{"formula": "SiHMe3 adsorbed on Ge(100)-(2×1), with one OH and one H on each dimer, and every OH on the same side of the row", "case": "molecular adsorbate, areal density 0.78 nm⁻²", "xc": "ωB97M-V//r2SCAN+rVV10", "remark": "not checked against measurements; at best metastable, as a reacted form is lower in r2SCAN+rVV10", "E_slab+ads − E_slab − E_ads,free [eV]": -0.43}
{"formula": "CH3 on CH3-precovered Ru(0001) (precoverage 5.9 nm⁻²)", "case": "periodic surface cell of 1.02 square nanometres", "xc": "optB88-vdW//rev-vdW-DF2", "remark": "the same calculation in rev-vdW-DF2 missed its lab check on clean surfaces", "chemisorption or physisorption energy (negative if bound) [eV]": -2.14, "change in adsorption energy relative to the clean surface (positive = weaker binding) [eV]": 0.20}
{"formula": "(CH3)3CNH2 on Mo(110) with 10.7 preadsorbed O atoms per nm²", "case": "periodic surface cell of 1.12 square nanometres", "xc": "optB88-vdW//rev-vdW-DF2", "remark": "the same calculation in rev-vdW-DF2 missed its lab check on clean surfaces; the layer has a lower arrangement that the search missed", "chemisorption or physisorption energy (negative if bound) [eV]": -1.56}
{"formula": "Rh(acac)3* on Rh(211) with 5.6 Al* per nm²", "case": "1.78 nm² cell, acac: acetylacetonate", "xc": "r2SCAN+rVV10//rev-vdW-DF2", "remark": "the same calculation in rev-vdW-DF2 missed its lab check on clean surfaces; the slab's lower magnetic state isn't used", "chemisorption or physisorption energy (negative if bound) [eV]": -3.68, "change in adsorption energy relative to the clean surface (positive = weaker binding) [eV]": -0.20}